Computed values

At the HSE06 on r2SCAN geometries level, an In atom (neighbours O at 2.06, 2.07, 2.20 and 2.24 Å; nearest metal In at 2.98 Å; 1.99 Å from the defect) at an O vacancy holding one H (charge 0; as H on metal; the missing O was bonded to 4 In; nearest metals In at 1.9 Å, In at 2.0 Å, In at 2.5 Å, In at 2.9 Å and In at 4.1 Å) in a-InGaZnO (In:Ga:Zn = 10:1:1) (remark: a learned potential made the glass; it may ionize in a larger cell; this form is never the stable one in HSE06) shows a s-projected atomic spin population (PAW sphere) of 0.062 electrons, a p contribution to the atom's net spin in its projector augmented-wave (PAW) sphere of 0.043 electrons and a nd↑ − nd↓ in the atom's PAW sphere of 0.009 electrons.
At the RPBE ΔSCF on r2SCAN+rVV10 geometries level, a C atom (in CO; bonded to O, and to 4 Cu of the surface) of reacted W(CO)6 (split into C5O5W (on Cu) and CO (on Cu)) on bare Cu(100) surface (surface coverage 0.99 nm⁻²) (remark: its lab check passed, but had no case like this; other products may be lower) shows a C 1s core-level binding energy (CLBE, Fermi-level reference, aligned to one measured peak) of 285.34 eV.
According to HSE06, interstitial Ag in corundum (Al₂O₃) (charge +2, spin 1/2, about Ci symmetry, nucleus: Al with 6 O at 1.79 to 2.10 Å, 2.3 Å from the atom with the most spin, mean of 2 alike) (remark: the isotropic part lacks core polarization) has a principal ²⁷Al hyperfine coupling of smallest magnitude of -11.2 MHz, an intermediate-magnitude principal component of A(²⁷Al) of -11.4 MHz and a largest-magnitude principal component of A(²⁷Al) of -12.3 MHz.
According to r2SCAN, substitutional Sb on the Al site at the Al-core 30° Shockley partial in AlSb (space group F4̄3m, cubic) (Burgers vector 1/6⟨112⟩, line along ⟨110⟩, glide plane (111), core structure: glide set, with its core atoms paired along the line, one defect per 17.5 Å of line) (remark: not checked against measurements) has a charge transition level ε(+2/+1) in the bulk, relative to the VBM of 0.28 eV and a charge transition level ε(+1/0) in the bulk, relative to the VBM of 0.71 eV.
According to HSE06, the Be-Be pair (Be_B–Be_B) in cubic BN (charge -1, spin 1/2, about C2v symmetry, nucleus: N with 3 B at 1.53 to 1.55 Å and 1 Be at 1.68 Å, 2.6 Å from the atom with the most spin, mean of 2 alike) has an a_iso(¹⁴N) of 9.69 MHz, an axial part b of the ¹⁴N hyperfine interaction (A∥ = a_iso + 2b) of 6.59 MHz, a ¹⁴N nuclear quadrupole coupling constant of -1.13 MHz, a η of 0.36, a Voronoi spin population of the atom of 0.108 electrons and a s-projected spin magnetization within the atom's PAW sphere of 0.005 electrons.
At the r2SCAN+rVV10 level, the removal of one surface atom as SiF3(g) on 4H-SiC(0001̄) slab whose top C atoms each carry one H, after adsorbing 3.1 HF per nm² (0.98 nm² supercell) (remark: not checked against measurements; a rebuilt layer, which a real surface needn't reach; an upper bound; on the hexagonally stacked one of this polytype's two terraces) shows a lowest removal energy found among the sites, with any ligands supplied by the surface of 4.13 eV.
At the HSE06 level, a Se antisite on the Zn site in sphalerite ZnSe (N↑ − N↓ equivalent to 0 μB at q = 0 and 1 μB at q = -1) shows a mass-weighted structural difference ΔQ = (Σ mi ΔR_i²)^½ between charge states 0 and -1 of 8.24 amu^½ Å and a largest atom displacement on changing charge state, 0/-1 of 0.69 Å.
At the r2SCAN level, Be on Ga's site next to F on N's site in wurtzite GaN (space group P63mc) (charge +1) shows a Ga Bader charge averaged over 2 atoms located 3.9 Å from the center of the defect of 1.60 e, a Bader atomic charge at a single N site (distance to defect centre: 4.1 Å) of -1.61 e and a Bader atomic charge at a single N site (distance to defect centre: 4.2 Å) of -1.61 e.
According to r2SCAN ΔSCF on r2SCAN+rVV10 geometries, an Al atom (bonded to 3 Cl, and to O of the surface) of intact adsorbed AlCl3 on monoclinic HfO₂(001) after fluorination, with 7.6 F atoms/nm² in bridge sites (surface coverage 0.95 nm⁻²) (remark: its lab check passed, but had no case like this; one of several forms of this termination; the surface is metastable, as it has a lower form; its calibration, in a metal, may not carry over) has an EB(Al 2p3/2) (adsorbate-free surface E_vac = 0, calibrated to one experimental line) of 80.75 eV.
At the PBEsol level, the vacancy-N pair (V_S–N_S) in 2H-MoS₂ (space group P6₃/mmc, hexagonal) (2H, exp. lattice, Q = 0, Cs symmetry, only slightly lower than C3v) shows an average N–Mo bond length over 3 bonds to the defect N of 1.934 Å.
According to PBE0-D3(BJ)//ωB97X-D3(BJ), the product complex (PC) for the ligand exchange InF₃(g) + In(CH₃)₃(g) → In(CH₃)F₂(g) + In(CH₃)₂F(g) (spin-zero state) (remark: not checked against measurements) has a ΔH(298 K) relative to separated reactants of -278.0 kJ mol⁻¹.
According to rev-vdW-DF2//r2SCAN+rVV10, the etch step (*Ge)Ge(OH)3 + H2O(g) → *GeH + Ge(OH)4(g) (H2O breaking the last Ge-Ge back bond; once the site has reacted with 2 H2O) on Ge(100)-(2×1):H with one H per dimer atom (cell area 1.28 nm²) (remark: r2SCAN+rVV10 missed its lab check on barriers) has a forward barrier from the adsorbed state of 1.56 eV and a ΔE‡ measured from the separated reactants of 1.12 eV.
According to DD-RSH-CAM, interstitial Au in rhombohedral Bi₂Te₃ (remark: a charge may not be stable; a lower state may be missing; spin-orbit coupling matters here, and is left out; less sure for a partly filled d or f shell; this method missed its lab check) has an ε(+1/−1) − Ev of 0.67 eV and an Ec − ε(+1/−1) of 0.03 eV.
At the r2SCAN+rVV10 level, one Zn atom on unsupported 1T-PtSe₂ monolayer with one missing Pt atom (remark: this method missed its lab check; may not be converged; the highest hop lies on one face, not in the crossing) shows a relative energy of the permeation transition state (reference: isolated atom) of -0.39 eV, a formation energy of the pass-through transition state, referenced to bulk Zn of 1.30 eV and an energy of the penetration transition state referenced to the adatom on the pristine sheet of -0.11 eV.
According to r2SCAN, an O atom (bonded to 2 In and 2 Zn; 3.18 Å from the defect) at an O vacancy holding two H (charge +2; as one H on metal and a hydroxyl; the missing O was bonded to 3 In and 1 Zn; nearest metals Zn at 1.8 Å, In at 2.2 Å, In at 2.3 Å, In at 2.8 Å and In at 3.0 Å) in non-crystalline In-Zn oxide of metal composition In:Zn = 1:1 (remark: such values missed their lab check; a learned potential made the glass) has a NQCC C_Q for ¹⁷O of 4.61 MHz and a quadrupole asymmetry parameter η of 0.22.
According to harmonic transition-state theory on RPBE//rev-vdW-DF2, the reaction Al(N(CH3)2)(CH3)2* → Al(N(CH3)2)(CH3)* + CH3* on Al-terminated D023-ZrAl3(110) (remark: no saddle, as the path falls straight to the products) has a log10 of the forward rate coefficient in s⁻¹ at 200 °C of 13.0, a log10 of the forward rate coefficient in s⁻¹ at 300 °C of 13.1, a log10 of the forward rate coefficient in s⁻¹ at 400 °C of 13.1, a log10 kb (s⁻¹ per site, unit coverages) at 300 °C of 8.9 and a log10 of the fraction of gas-phase collisions with the surface that lead to reaction at 300 °C of -0.4.
According to HSE06, a Tc atom occupying a Zr lattice site in monoclinic ZrO₂ (charge 0, spin 3/2, about C1 symmetry, nucleus: O with 1 Tc at 2.12 Å and 3 Zr at 2.16 to 2.29 Å, 2.12 Å from the atom with the most spin) has a l = 1 component of the spin population in the atom's PAW sphere of 0.027 electrons.
At the HSE06 level, the Y-N pair (Y_Ge–N_O) in quartz-type GeO₂ (charge 0, spin 1, about C1 symmetry, nucleus: O with 2 Ge at 1.74 Å, 3.03 Å from the atom with the most spin) shows a ¹⁷O isotropic hyperfine coupling constant of -4.12 MHz, an electron–nuclear dipolar coupling constant T for ¹⁷O (A∥ = A_iso + 2T) of -1.07 MHz, an eQV_zz/h at the ¹⁷O nucleus of -7.64 MHz, a η of 0.62, a Voronoi spin population of the atom of 0.012 electrons and a s-projected spin magnetization within the atom's PAW sphere of 0.001 electrons.
At the LDA level, Er-substituted polar orthorhombic ZrO₂ with Er on 6.25% of cation sites and 1.56% of the O sites vacant to compensate it ((001) thin film, in-plane biaxial strain 0%, one Zr₃₀Er₂O₆₃ quasirandom supercell, homogeneous ferroelectric switching with the path passing through the tetragonal polymorph) (remark: the same calculation in r2SCAN+rVV10 missed its lab check; real films switch at far lower fields) shows an intrinsic coercive field from max. dE/dP along the path, forward switching of 7.1 MV/cm and a backward intrinsic coercive field (maximum-slope estimate from the switching path) of 5.6 MV/cm.
At the r2SCAN level, an As dangling bond (backed by two Ga and one In) near the interface of Al2O3 on In0.5Ga0.5As(110) (1.1 Å into the In0.5Ga0.5As from interface 2, the lower (110) face of In0.5Ga0.5As against Al2O3, total charge 0, reaction: As-H → bare As + H on a nearby anion) (remark: one path at one site in one model; an end point may not be fully relaxed; the path dips below its start; not checked against measurements) shows an energy of the final state relative to the initial state of 0.17 eV.
According to ωB97X-D3(BJ), the transition state of the gas-phase protolysis Ru(dmpd)2 + HI → Ru(dmpd)I + Hdmpd (singlet path, step 1 of 2; Hdmpd: 2,4-dimethyl-1,3-pentadiene, dmpd: 2,4-dimethylpentadienyl) has an absolute frequency of the imaginary mode of 493 cm^-1, a length of the extra ruthenium-hydrogen bond connecting the two reaction partners of 1.72 Å, a MBO of the extra Ru–H bond between the two reactants of 0.43 and a Hirshfeld charge of the first reactant fragment of 0.48 e.
According to HSE06 on r2SCAN geometries, an O atom (bonded to 1 Ga and 2 Zn; 3.12 Å from the defect) at two interstitial H from a split H2 (charge 0; as one H on metal and a hydroxyl; the metals nearest to either H are Zn at 1.6 Å, Ga at 2.5 Å, Zn at 2.5 Å, Ga at 3.2 Å and In at 3.7 Å) in reduced-density amorphous InGaZnO₄ (ρ = 4.75 g cm⁻³) (remark: such values missed their lab check; a learned potential made the glass) has a NQCC C_Q for ¹⁷O of 3.92 MHz.
At the optB88-vdW//rev-vdW-DF2 level, N adlayer on θ-CuAl₂(101) (Al/Cu termination) (supercell area of 1.41 nm²) (remark: not checked against measurements; the surface itself rearranges; may be far too high, as forms that rebuild the surface were set aside) shows a mean formation energy per adsorbate at 10.7 per nm², against N₂(g) of -1.16 eV, a mean formation energy per adsorbate at 11.4 per nm², against N₂(g) of -1.13 eV and a mean formation energy per adsorbate at 12.1 per nm², against N₂(g) of -1.13 eV.
According to ωB97X-D3(BJ), an intermediate species in the vapor-phase ligand exchange of Co(CH₂CHCH₂)(CO)₃ with Al(CH₃)₃ producing Co(CH₃)(CO)₃ and Al(CH₂CHCH₂)(CH₃)₂ (singlet state, old and new bonds both present) has an Al–C distance (bond formed in the reaction) of 2.39 Å and a Mayer bond order of the Al–C bond formed in the reaction of 0.58.